DFT results

| compound | symmetry | method | remark | mixing energy relative to Hg2SnGeAs4 and Hg2SnGeP4 in the I-4 structure [meV atom⁻¹] |
|---|---|---|---|---|
| AsGeHg2P3Sn | P1 | HSE06 | doubtful: it includes the strain energy of another functional's geometry | 4.358 |